Calculated properties

formula	symmetry	system	method	local magnetic moment at long times in dynamical mean-field theory [Bohr magnetons]	instantaneous on-site magnetic moment m_inst (DMFT) [Bohr magnetons]
SrReO4	Pbcn, orthorhombic	double counting: following, bands: r2scan, kelvin: 600	r2SCAN+DMFT at 600 K, paramagnetic	0.77	1.656